{"compound": "bare TiN(100)", "system": "reaction Si(nPr)Cl3 → SiC3H7Cl2* + Cl* (Si(nPr)Cl3 = trichloro(propyl)silane), 1.16 nm² cell", "method": "r2SCAN+rVV10", "remark": "this method missed its lab check on barriers; its electronic state is in doubt", "activation barrier from the adsorbed state [eV]": 1.36, "ETS relative to the separated reactants [eV]": -0.55}
{"compound": "otherwise H-covered Si(001)-(2×1) with SB steps (rebonded)", "system": "reaction BH3(g) → BH2* + H* (dissociative adsorption; BH2 goes to the Ge atom and H to the Si atom) at two neighbouring rebonded atoms at a step's foot (bare Si and bare Ge), 4.73 nm² simulation cell", "method": "r2SCAN+rVV10", "remark": "this method missed its lab check on barriers; a lower path may exist; no saddle was found", "activation barrier from the start of the path [eV]": 0.00}
{"compound": "otherwise H-covered Ge(110)", "system": "reaction NH3(g) → NH2* + H* (dissociative adsorption) at two bonded surface atoms (bare Ge and bare Ge), 1.36 nm² cell", "method": "rev-vdW-DF2//r2SCAN+rVV10", "remark": "r2SCAN+rVV10 missed its lab check on barriers", "activation energy from the adsorbed state [eV]": 1.58, "ETS relative to separated reactants [eV]": 0.55, "barrier for the reverse reaction [eV]": 1.35}
{"compound": "bare Pt(111)", "system": "reaction MoCl5 → MoCl5* (between the inhibitors) at a full inhibitor layer of trimethoxy(propyl)silane (bound by Si(nPr)(OMe)3 → SiC6H15O3* + ½ H2; 1.8 per nm²), 1.67 nm² cell", "method": "optB88-vdW//r2SCAN+rVV10", "remark": "not checked against measurements; the adsorbed precursor is ionized, so this holds only at about one per cell; the inhibitors move aside, over an unknown barrier; the top may be a constrained point on the way into the layer", "activation barrier from the adsorbed state [eV]": 0.45}
{"compound": "Si(100)-(2×1), with one H on each dimer atom", "system": "reaction Si-H* + AsH3 → Si-AsH2* + H2, 1.18 nm² cell", "method": "ωB97M-V//r2SCAN+rVV10", "remark": "r2SCAN+rVV10 missed its lab check on barriers", "activation barrier from the adsorbed state [eV]": 2.46, "ETS relative to the separated reactants [eV]": 2.19}
{"compound": "beta-Si3N4 (0001) surface, 6.0 NH2/nm² + 6.0 NH/nm²", "system": "reaction N-Si(SiCl3)Cl2* + NH3 → N-Si(SiCl3)Cl(NH2)* + HCl (co-reactant's ligand exchange; following N-H* + Si2Cl6 → N-Si(SiCl3)Cl2* + HCl; the grafted Si is bonded to one NH of the surface; SiCl3 = trichlorosilyl), 1.50 nm² simulation cell", "method": "ωB97M-V//r2SCAN+rVV10 with a CCSD(T) cluster correction", "remark": "r2SCAN+rVV10 missed its lab check on barriers; the saddle may be that of another motion", "activation energy from the adsorbed state [eV]": 0.57, "ETS relative to separated reactants [eV]": 0.10, "reverse reaction barrier measured from an intermediate [eV]": 0.32, "overall activation energy, largest rise from any state to a later one, with desorption included [eV]": 0.81}
{"compound": "hydroxylated α-Al2O3(0001), with 15.3 bridging OH per nm²", "system": "reaction O-H* + SiHCl3 → O-SiHCl2* + HCl (first ligand exchange), 1.37 nm² cell", "method": "r2SCAN+rVV10", "remark": "this method missed its lab check on barriers", "activation energy from the adsorbed state [eV]": 0.53, "ETS relative to separated reactants [eV]": 0.07, "overall activation energy, largest rise from any state to a later one, with desorption included [eV]": 0.67}
{"compound": "NH2/H-terminated AlN(10-10), with one NH2 per surface Al and one H per surface N", "system": "reaction N-AlEt2* + NH3 + NH3 → N-AlEt(NH2)* + C2H6 + NH3 (co-reactant's ligand exchange; following N-H* + AlEt3 → N-AlEt2* + C2H6; the grafted Al is bonded to one N and one NH2 of the surface), 0.93 nm² simulation cell", "method": "ωB97M-V//r2SCAN+rVV10", "remark": "r2SCAN+rVV10 missed its lab check on barriers; a higher saddle may lie on the way; a lower path may exist", "activation energy from the adsorbed state [eV]": 2.00, "ETS relative to separated reactants [eV]": 1.17, "activation energy of the reverse reaction starting from the adsorbed products [eV]": 2.64}
{"compound": "fluorinated monoclinic ZrO2(-111) surface at a F coverage of 18.0 nm⁻²", "system": "ligand transfer F* + GeCl4 → Cl* + GeFCl3, which hands Cl to a top Zr atom (originally bonded to 5 F and 3 O), in-plane supercell area: 1.33 nm2", "method": "rev-vdW-DF2//r2SCAN+rVV10", "remark": "r2SCAN+rVV10 missed its lab check on barriers; a higher saddle may lie on the way; the starting site has a lower form; the surface is metastable, as it has a lower form", "activation energy from the adsorbed state [eV]": 1.01, "transition state energy with respect to the separated reactants [eV]": 0.64, "Ea,rev (from the adsorbed products) [eV]": 0.08, "overall energy barrier, desorption included (largest energy rise from any state to any later state) [eV]": 1.01}
{"compound": "a-TiO2 (4.1 OH/nm²)", "system": "reaction TiCl4 → TiCl3* + Cl*, 1.46 nm² periodic slab model", "method": "r2SCAN+rVV10", "remark": "this method missed its lab check on barriers; one patch of a glass that a learned potential made; the adsorbed molecule has a nearly broken bond", "activation barrier from the adsorbed state [eV]": 0.48}
{"compound": "α-cristobalite SiO2(101) with single silanols (one OH per surface Si) at 4.9 per nm²", "system": "reaction O-SiH2(NHtBu)* → O-SiH2(NH2)* + Me2C=CH2 (alkene elimination; following O-H* + SiH2(NHtBu)2 → O-SiH2(NHtBu)* + tBuNH2; the grafted Si is bonded to one O of the surface), 1.63 nm² simulation cell", "method": "r2SCAN+rVV10", "remark": "not checked against measurements", "activation energy [eV]": 1.86, "activation energy of the reverse reaction starting from the adsorbed products [eV]": 1.23}
{"compound": "bare monoclinic WO3(001)", "system": "ligand transfer O* + SOCl2 → O-SOCl* + Cl*, which hands Cl to a top W atom (originally bonded to 5 O), 1.08 nm² cell", "method": "HSE06-D3(BJ)//r2SCAN+rVV10", "remark": "not checked against measurements", "activation energy from the adsorbed state [eV]": 1.16, "transition state energy with respect to the separated reactants [eV]": 0.26, "overall barrier height, max(Ej − Ei) for state j after state i [eV]": 1.16}
{"compound": "amorphous MoO3, OH coverage 4.1 nm⁻² (native MoOx model)", "system": "reaction SiMe2(NMe2)2 → SiMe2(NMe2)* + NMe2* (SiMe2(NMe2)2 = bis(dimethylamino)dimethylsilane), 1.46 nm² periodic slab model", "method": "optB88-vdW//r2SCAN+rVV10", "remark": "r2SCAN+rVV10 missed its lab check on barriers; a structure isn't fully relaxed; an electron probably moves on adsorption; one patch of a glass that a learned potential made; the adsorbed molecule is an ion", "activation barrier from the adsorbed state [eV]": 1.13}
{"compound": "bare monoclinic HfO2(-111)", "system": "reaction AlMe3 → AlMe2* + Me* (dissociative adsorption), computational cell spanning 1.31 nm^2", "method": "RPBE//r2SCAN+rVV10", "remark": "r2SCAN+rVV10 missed its lab check on barriers", "activation energy from the adsorbed state [eV]": 0.78, "TS energy relative to isolated reactants [eV]": -0.08, "activation energy of the backward reaction [eV]": 0.23}
{"compound": "wurtzite-type CoO(0001) surface with a bridging OH coverage of 5.7 nm⁻² (model of the native oxide of Co)", "system": "reaction OH* + Hacac → acac* + H2O (Hacac = acetylacetone (enol)), 1.40 nm² periodic slab model", "method": "rev-vdW-DF2//r2SCAN+rVV10", "remark": "r2SCAN+rVV10 missed its lab check on barriers; this method nearly closes the oxide's gap", "activation barrier from the adsorbed state [eV]": 0.17, "ETS relative to the separated reactants [eV]": -0.42}
{"compound": "(010) surface of YF3", "system": "ligand transfer F* + AlCl(CH3)2 → CH3* + AlFCl(CH3), which hands CH3 to a top Y atom (originally bonded to 8 F), in-plane supercell area: 1.66 nm2", "method": "rev-vdW-DF2//r2SCAN+rVV10", "remark": "r2SCAN+rVV10 missed its lab check on barriers; a higher saddle may lie on the way; a lower path may exist", "activation energy from the adsorbed state [eV]": 1.47, "transition state energy with respect to the separated reactants [eV]": 0.18, "Ea,rev (from the adsorbed products) [eV]": 1.07, "overall energy barrier, desorption included (largest energy rise from any state to any later state) [eV]": 2.22}
{"compound": "clean Cu2O(111)", "system": "ligand transfer O* + NbF5 → O-NbF4* + F*, which hands F to a top Cu atom (originally bonded to 1 O), in-plane supercell area: 1.24 nm2", "method": "HSE06-D3(BJ)//r2SCAN+rVV10", "remark": "not checked against measurements; a higher saddle may lie on the way; a ligand has nearly transferred in the adsorbed state; a lower path may exist; a spin crossing wasn't calculated; a surface atom is also pulled from its site; an electron probably moves on adsorption; its electronic state is in doubt; much of the barrier may be the way back from a partly reacted state; other bonds change too; the surface has already gained unpaired spins", "activation energy from the adsorbed state [eV]": 0.26}
{"compound": "bare molybdenum(110)", "system": "reaction Mo(C6H6)2 → C12H11Mo* + H* (by C-H scission), 1.12 nm² periodic slab model", "method": "r2SCAN+rVV10", "remark": "this method missed its lab check on barriers; crowded by its periodic images; the adsorbed molecule has a nearly broken bond", "activation barrier from the adsorbed state [eV]": 1.13}
{"compound": "surface-fluorinated bixbyite In2O3(111) (F coverage: 3.4 atoms/nm²)", "system": "ligand transfer F* + SiCl4 → Cl* + SiFCl3, which hands Cl to a top In atom (originally bonded to 3 O and 3 F), in-plane supercell area: 1.78 nm2", "method": "ωB97M-V//r2SCAN+rVV10", "remark": "r2SCAN+rVV10 missed its lab check on barriers", "activation energy from the adsorbed state [eV]": 0.76, "transition state energy with respect to the separated reactants [eV]": 0.23, "Ea,rev (from the adsorbed products) [eV]": 1.77, "overall energy barrier, desorption included (largest energy rise from any state to any later state) [eV]": 0.76}
{"compound": "Re(0001) with 8.6 O per nm² on its terrace", "system": "etch step *ReO2 + *O → ReO3(g) (the Re is an adatom, and takes O from the terrace), 1.05 nm² cell", "method": "r2SCAN+rVV10", "remark": "not checked against measurements; a higher saddle may lie on the way", "activation energy [eV]": 1.34, "Ea,rev (from the adsorbed products) [eV]": 0.49}
{"compound": "Y2Si2O7 with an amorphous structure", "system": "reaction Si-O + H2O → Si-OH + H-O of one molecule with one Si-O bond, at one 1.57 Å bond between the attacked Si (bonded to 4 O) and the leaving O (bonded to 1 Si and 1 Y, bond angle 139°), selected for its low transition state", "method": "r2SCAN on r2SCAN+rVV10 geometries", "remark": "barely checked against measurements; a learned potential made the glass; other bonds change too; probably about 0.2 eV too low, to judge by coupled cluster on molecules; the search is unsure in glasses with a metal; the highest of 2 saddles; includes the molecule's move from another atom, where it may react more easily; the attacked bond doesn't fully break; a higher saddle may lie on the way", "reaction barrier measured from the molecule's most stable state beside the bond [eV]": 1.05}
{"compound": "bare ruthenium(0001)", "system": "reaction MoCp2H2 → C10H11Mo* + H* (by C-H scission; MoCp2H2 = bis(cyclopentadienyl)dihydridomolybdenum), 1.01 nm² periodic slab model", "method": "rev-vdW-DF2//r2SCAN+rVV10", "remark": "r2SCAN+rVV10 missed its lab check on barriers; crowded by its periodic images; the adsorbed molecule has a nearly broken bond", "activation barrier from the adsorbed state [eV]": 0.86}
{"compound": "bare Cu(111)", "system": "reaction C6H13S* → C6H13* + S* at a full inhibitor layer of hexanethiol (bound by HexSH → C6H13S* + ½ H2; 6.1 per nm²), 1.48 nm² cell", "method": "RPBE//r2SCAN+rVV10", "remark": "r2SCAN+rVV10 missed its lab check on layers' densities and losses", "activation barrier [eV]": 1.60}
{"compound": "clean (111) surface of Ir", "system": "reaction TaCl5 → TaCl4* + Cl* (dissociative adsorption), 1.02 nm² simulation cell", "method": "r2SCAN+rVV10", "remark": "this method missed its lab check on barriers", "activation energy from the adsorbed state [eV]": 0.23, "ETS relative to separated reactants [eV]": -2.61, "barrier for the reverse reaction [eV]": 0.44}
{"compound": "4H-SiC(0001) with all surface Si atoms passivated by one OH each", "system": "etch step (*C)3Si(OH) + H2O(g) + H2O(g) → (*C)2Si(OH)2 + *CH + H2O(g) (H2O breaking the Si-C back bond, with a second H2O as the proton's relay), lateral cell size: 0.98 nm²", "method": "rev-vdW-DF2//r2SCAN+rVV10", "remark": "r2SCAN+rVV10 missed its lab check on barriers; a higher saddle may lie on the way; on the hexagonally stacked one of this polytype's two terraces; the saddle covers only a later part of the step", "activation energy from the adsorbed state [eV]": 4.60, "TS energy relative to isolated reactants [eV]": 3.60}
{"compound": "La2Si2O7 with an amorphous structure", "system": "reaction Si-O + H2O → Si-OH + H-O of one molecule with one Si-O bond, attack at Si with 4 O nearest neighbors, breaking a typical 1.64 Å bond to O, which has 1 Si and 2 La neighbors and bond angles of 95° and 118° with that bond", "method": "rev-vdW-DF2 on r2SCAN+rVV10 geometries", "remark": "barely checked against measurements; a learned potential made the glass; other bonds change too; probably about 0.2 eV too low, to judge by coupled cluster on molecules; the search is unsure in glasses with a metal; the highest of 3 saddles; includes the molecule's move from another atom, where it may react more easily; a higher saddle may lie on the way", "reaction barrier measured from the molecule's most stable state beside the bond [eV]": 1.34}
{"compound": "otherwise clean Si0.75Ge0.25(001)-2×1", "system": "reaction H* + H* → H2(g) (recombinative desorption) at neighbouring atoms of two dimers in one row (Si-H and Si-H), 2.41 nm² cell", "method": "rev-vdW-DF2//r2SCAN+rVV10", "remark": "r2SCAN+rVV10 missed its lab check on barriers; one random arrangement of the alloy", "activation energy [eV]": 1.79, "activation energy of the reverse reaction starting from the adsorbed products [eV]": 0.31}
{"compound": "GaN (10-10) (clean, 1 Al in nearest like top-layer site not bonded to reaction site)", "system": "reaction NH3(g) → NH2* + H* (dissociative adsorption; NH2 goes to the Ga atom and H to the N atom) at two bonded surface atoms (bare Ga and bare N), 1.32 nm² simulation cell", "method": "ωB97M-V//r2SCAN+rVV10", "remark": "r2SCAN+rVV10 missed its lab check on barriers; a higher saddle may lie on the way; the adsorbed state is at another site", "activation energy from the adsorbed state [eV]": 1.26}
{"compound": "a-Ta2O5 (4.7 OH/nm²)", "system": "reaction C3H9OSi* + H2 → C3H10OSi + H* at a full inhibitor layer of (dimethylamino)trimethylsilane (bound by SiMe3(NMe2) + H* → SiC3H9* + C2H7N; 3.9 per nm²), 1.27 nm² periodic slab model", "method": "r2SCAN+rVV10", "remark": "this method missed its lab check on layers' densities and losses; one patch of a glass that a learned potential made; the slab has a lower form", "activation barrier from the adsorbed state [eV]": 1.60, "ETS relative to the separated reactants [eV]": 1.53, "reaction energy with the products still adsorbed, referenced to the separated reactants [eV]": 1.50, "reaction energy from the separated reactants to the separated products [eV]": 2.20, "net reaction energy with reactants and products at infinite separation and the surface annealed [eV]": 1.68, "by-product desorption energy [eV]": 0.70}
{"compound": "otherwise clean GaN(10-10)", "system": "reaction In(CH3)3(g) + NH2* → NH(In(CH3)2)* + CH4(g) (exchange with a surface group; the two bonds swap partners) at a surface Ga atom, a neighbouring N bears H, 1.32 nm² cell", "method": "ωB97M-V//r2SCAN+rVV10", "remark": "not checked against measurements; a lower path may exist; other bonds change too", "activation barrier from the start of the path [eV]": 2.20, "ETS relative to separated reactants [eV]": 0.23, "activation energy of the reverse reaction starting from the adsorbed products [eV]": 2.68}
{"compound": "bare C54-TiSi2(001)", "system": "reaction Hacac → acac* + H* (by O-H scission; Hacac = acetylacetone (enol)), 1.57 nm² cell", "method": "optB88-vdW//r2SCAN+rVV10", "remark": "r2SCAN+rVV10 missed its lab check on barriers; its electronic state is in doubt; other bonds change too; the slab has a lower form", "activation barrier from the adsorbed state [eV]": 0.92, "ETS relative to the separated reactants [eV]": -1.46}